Calculated properties

1. amorphous SiO2 with 4.1 OH per nm², tricarbonyl(trimethylenemethane)ruthenium adsorbed on a full inhibitor layer of phenol (bound by phenol + OH* → C6H5O* + H2O; 4.1 per nm²), 1.45 nm² cell: optB88-vdW//r2SCAN+rVV10 (remark: not checked against measurements; one patch of a glass that a learned potential made; the slab has a lower form) ΔE_ads for the molecularly adsorbed state (negative = stable) -0.73 eV
2. disordered RuO2/Ru(0001) with 3.8 OH nm⁻², a stand-in for ruthenium's native oxide, tetrakis(dimethylamido)hafnium adsorbed on a full inhibitor layer of pyridine (bound by pyridine → pyridine*; 1.9 per nm²), less one molecule per cell,, 1.57 nm² of surface per supercell: optB88-vdW//r2SCAN+rVV10 (remark: not checked against measurements; its electronic state is in doubt; one patch of a glass that a learned potential made) ΔE_ads for the molecularly adsorbed state (negative = stable) -2.14 eV
3. amorphous HfO2 with 6.7 OH/nm², HfCl4 adsorbed on a full inhibitor layer of dichlorodimethylsilane (bound by SiMe2Cl2 + H* → SiC2H6Cl* + HCl; 3.3 per nm²), less one molecule per cell,, 1.19 nm² of surface per supercell: ωB97M-V//r2SCAN+rVV10 (remark: not checked against measurements; one patch of a glass that a learned potential made) ΔE_ads for the molecularly adsorbed state (negative = stable) -1.40 eV
4. Si0.5Ge0.5(100)-2×1 surface with one chlorine atom bonded to each end of every dimer, (tert-butyl)phosphine adsorbed, 1.22 nm² of surface per supercell: HSE06-D3(BJ)//r2SCAN+rVV10 (remark: not checked against measurements; a lower, reacted state exists; one random arrangement of the alloy) ΔE_ads for the molecularly adsorbed state (negative = stable) -0.47 eV